DFT results

Formula	Space group	System	Method	Remark	²⁹Si isotropic hf coupling (Axx + Ayy + Azz)/3 [MHz]	Axial component b of the ²⁹Si hyperfine tensor (A∥ = a + 2b) [MHz]
diamond cubic silicon	Fd-3m	substitutional carbon next to substitutional indium, charge 0, spin 1/2, about Cs symmetry, nucleus: Si with 4 Si at 2.34 to 2.36 Å, 2.34 Å from the atom with the most spin, mean of 2 alike	r2SCAN on HSE06 geometries	the cell is far too small for this state; the isotropic part lacks core polarization	-4.39	-3.37
4H-silicon carbide	-	beryllium-for-silicon substitution next to fluorine at an interstitial site, 4H polytype, charge 0, spin 1/2, on the hexagonal site of Si, about Cs symmetry, nucleus: Si with 4 C at 1.88 to 1.89 Å, 4.54 Å from the atom with the most spin	HSE06 hybrid DFT	the isotropic part lacks core polarization	-8.20	-1.71